Simulation summary

When ordered Si₀.₅Ge₀.₅ (space group I-4m2) is calculated with PET-OMAD-S (machine-learned potential), the volume per atom is 21 Å³ per atom.